DFT results

According to DFT-HSE06, the Mg–Sr complex (MgHf–SrHf) in o-HfO₂ in Pca2₁ (remark: the host may rearrange around Mg_Hf–Sr_Hf(0)) has a M_tot (q = 0) of 0 μ_B.